First-principles data

| compound | space group | theory | Fermi-level DOS projected onto Ba 5d orbitals (per eV per Ba atom) | Fermi-level DOS projected onto Te 5s orbitals (per eV per Te atom) | Fermi-level DOS projected onto Te 5p orbitals (per eV per Te atom) | Fermi-level DOS projected onto Se 4p orbitals (per eV per Se atom) | Fermi-level DOS projected onto Br 4p orbitals (per eV per Br atom) |
|---|---|---|---|---|---|---|---|
| Ba6Te3SeBr2 | C2/m | r²SCAN+rVV10 | 0.63 | 0.001 | 0.036 | 0.037 | 0.027 |